Calculated properties

crystal  space group  case  theory  remark  result
AgGaO$_{2}$  P3m1  -  AFQMC  -  cohesive energy E$_{c}$ 4.201 eV per atom
CoNiAl2  P4/mmm  -  PBEsol  without LO-TO splitting  maximum zone-center phonon frequency (no LO-TO splitting) 387 cm-1
RuFe$_{2}$ZnC  P4/mmm  P = 15 GPa  BLYP  -  average volume per atom 11 Å^3/atom
PtAg$_{3}$  P6$_{3}$/mmc  relaxed from Cmcm  PET-OMAD-S (machine-learned potential)  without LO-TO splitting  maximum zone-center phonon frequency (no LO-TO splitting) 201 cm-1
WMoPt$_{2}$  P4/mmm  -  r²SCAN  doubtful  elastic constant C$_{11}$ 633.0 GPa
Ru$_{2}$Rh$_{4}$Ni$_{5}$  P$\bar{1}$  -  HSE06  -  average DOS within approximately ±0.4 eV of the Fermi level 0.845 states/eV per atom
TiCr$_{5}$Ga$_{2}$  P$\bar{4}$m2  -  r²SCAN  -  average volume per atom 12 Å^3/atom
MgLuPd$_{4}$In$_{2}$  R$\bar{3}$m  ε_[0001] = +0.75%, uniaxial  r²SCAN  -  average DOS within approximately ±0.2 eV of the Fermi level 0.354 states/eV per atom; strain energy E$_{s}$ 0.476 meV per atom; σ$_{uniaxial}$ (tensile > 0) 1.114 GPa
Cd$_{2}$PbS$_{3}$  P$\bar{3}$m1  -  MACE-MPA-0 (machine-learned potential)  -  elastic constant C$_{44}$ 29.09 GPa; polycrystalline Poisson's ratio ν (Hill average) 0.324; polycrystalline longitudinal sound velocity 3.894 km s⁻¹; transverse elastic wave velocity in the polycrystal 1.988 km s⁻¹; Debye temperature (elastic) 234.2 K
ZrB$_{12}$  Fm$\bar{3}$m  biaxially strained by +2% in the (001) plane, cell otherwise fixed  MACE-MPA-0 (machine-learned potential)  -  strain energy E$_{s}$ 10.85 meV per atom; half-trace of the in-plane stress tensor (compression negative) 10.79 GPa
BaMgAg2P2O8  P-3  -  PBEsol  -  calculated band-gap energy 2.4 eV
CaAg$_{2}$S$_{2}$  I4$_{1}$/amd  -  PBEsol  -  average volume per atom 21 Å^3/atom
D019 Ti$_{3}$In  -  -  PBEsol  -  enthalpy of formation -0.2 eV per atom
La4AsPTe2  Pmm2  -3% biaxial strain in the (001) plane  PET-MAD-S 1.6 (machine-learned potential)  -  strain energy E$_{s}$ 19.67 meV per atom; half-trace of the in-plane stress tensor (compression negative) -3.565 GPa
CdSnZnSe$_{3}$  P3m1  -  PET-OMat-S (machine-learned potential)  -  enthalpy of formation -0.4 eV per atom
TiAgAl  P6$_{3}$/mmc  -  PBEsol  -  D$_{calc}$ 6.261 g/cc; nearest-neighbor distance averaged over all atoms 2.655 Å; length of lattice vector a 4.439 Å; cell parameter along the c axis 5.679 Å; average distance from the Ag site to its 11 nearest neighbors 2.813 Å